At the r2SCAN+rVV10 level, Sn3Bi (P4/mmm) shows a width of the hyperbolic region of 0.00 eV and an average interband dielectric loss factor ε″ over the 800–2500 nm band of 64.

According to r²SCAN, Zr2Au4Zn3 intermetallic (C2/m) has a width of the hyperbolic region of 0.00 eV and an average interband dielectric loss factor ε″ over the 800–2500 nm band of 33.